Simulation summary

Within PBE, a TaWMo(010) slab (Fmm2, No. 42) (4.6 Å film) is found to have a mean distance to the nearest neighbour of 2.618 Å, a distance between the film's outermost nuclei of 2.344 Å and a shortest distance between two atoms of 2.549 Å.